DFT results

Task: estimate the PBEsol result for Ag3 In3 Ti1 Zn3 Zr2 (Cmm2, no. 35).
Answer: polycrystalline longitudinal sound velocity 4.372 km s⁻¹, shear sound speed (polycrystalline) 2.231 km s⁻¹ and elastic Debye temperature θ_D 284.9 K

Q: What does ωB97X give for Cd1 Cl3 Rb1 (P6_3/mmc, no. 194) ((10-10) plane strained biaxially by -1.5%)?
A: The calculated lowest direct band-gap energy E_dir is 9.697 eV.